DFT results

tetragonal SnCuBa (space group P4/nmm, tetragonal) / HSE06 / bulk modulus K: 33 GPa